a shorted capacitor of tetragonal (P4mm) PbTiO3 (001) between SrO-ended SrRuO3(001) electrodes, 17 cation planes thick, ending in TiO2, cubic perovskite SrRuO3 strained to fit the film, abrupt single-domain model, with Al in place of all the outermost cations at its top interface, polarized toward the top interface, at the interface that the polarization points away from
functional: r2SCAN+rVV10
remark: not checked against measurements
density of atomic contacts across the interface between film-side Ti and electrode-side Sr: 26.6 per nm²
min. contact length (film Ti to electrode Sr): 3.37 Å
mean separation of film Ti and electrode Sr atoms in contact across the interface: 3.37 Å

short-circuited SrRuO$_{3}$/BaTiO$_{3}$/SrRuO$_{3}$ (001) capacitor with a tetragonal P4mm film and SrO-terminated electrodes, 17 cation planes thick, ending in TiO2, at -2.2% biaxial strain, cubic perovskite SrRuO3 strained to fit the film, abrupt single-domain model, at the interface that the polarization points away from
functional: r2SCAN+rVV10
remark: not checked against measurements
density of atomic contacts across the interface between film-side Ti and electrode-side Sr: 26.6 per nm²
min. contact length (film Ti to electrode Sr): 3.37 Å
mean separation of film Ti and electrode Sr atoms in contact across the interface: 3.37 Å
density of atomic contacts across the interface between film-side Ba and electrode-side Sr: 6.6 per nm²
min. contact length (film Ba to electrode Sr): 3.97 Å
mean separation of film Ba and electrode Sr atoms in contact across the interface: 3.97 Å